First-principles data

BaSrO4 (Cmmm)
functional: PBEsol+D3
hole effective mass (harmonic mean over directions): 2.608 m_e

trigonal MgMoTeO6 (#149)
functional: DFT (PBEsol)
hole effective mass (harmonic mean over directions): 1.204 m_e
C13: 54.21 GPa
C33: 135.4 GPa
C44: 48.49 GPa

orthorhombic B2NP (#31)
functional: GFN1-xTB (tight binding)
hole effective mass (harmonic mean over directions): 0.407 m_e
isotropic shear modulus μ (Hill approximation): 187.8 GPa
Young's modulus E in the Hill approximation: 442.8 GPa
Hill-averaged Poisson ratio: 0.179
Vickers hardness predicted by an empirical model: 28.36 GPa
longitudinal sound speed in the polycrystalline material: 12.37 km/s

tetragonal MgPbP2 (#122)
functional: DFT (PBEsol)
hole effective mass (harmonic mean over directions): 0.158 m_e
isotropic shear modulus μ (Hill approximation): 21.97 GPa
Young's modulus E in the Hill approximation: 57.95 GPa
C11: 70.18 GPa
C12: 44.35 GPa

monoclinic ordered K1.5Rb0.5AuSb (#6)
functional: r2SCAN meta-GGA
hole effective mass (harmonic mean over directions): 1.294 m_e
isotropic shear modulus μ (Hill approximation): 8.03 GPa
Young's modulus E in the Hill approximation: 21.02 GPa
Hill-averaged Poisson ratio: 0.309
longitudinal sound speed in the polycrystalline material: 2.414 km/s

monoclinic ordered In0.6Al0.4As0.6P0.4 (#8)
functional: HSE06 hybrid DFT
hole effective mass (harmonic mean over directions): 0.205 m_e

monoclinic Ag2PbSiS2Se2 (#5)
functional: DFT (PBEsol)
hole effective mass (harmonic mean over directions): 0.526 m_e
isotropic shear modulus μ (Hill approximation): 13.32 GPa
Young's modulus E in the Hill approximation: 36.24 GPa
Hill-averaged Poisson ratio: 0.360
longitudinal sound speed in the polycrystalline material: 3.152 km/s

Li2AgAuSnS4 (I222)
functional: r2SCAN meta-GGA
hole effective mass (harmonic mean over directions): 0.946 m_e

trigonal K3F2Cl (#164)
functional: MS1
hole effective mass (harmonic mean over directions): 2.321 m_e

tetragonal ordered MgS0.4Te0.6 (#119)
functional: HSE06 hybrid DFT
remark: doubtful
hole effective mass (harmonic mean over directions): 0.584 m_e

Li3BaSr2P3 (R32)
functional: r2SCAN meta-GGA
remark: doubtful
hole effective mass (harmonic mean over directions): 0.287 m_e

tetragonal ordered Mg0.5Cd0.25Zn0.25O (#115)
functional: r2SCAN meta-GGA
hole effective mass (harmonic mean over directions): 0.861 m_e